compound	symmetry	functional	result
Sc2AsS	R-3m, No. 166	anisotropic Eliashberg theory in r2SCAN	superconducting transition temperature from anisotropic Eliashberg theory in r2SCAN, including any correction for spin-orbit coupling 0.0 K
Pr5Os2Ag	I4/mcm, No. 140	Meep, on r2SCAN	contrast of the reticle's dense line/space pattern 93.1 %; mask's best-focus shift between two pitches 12.4 nm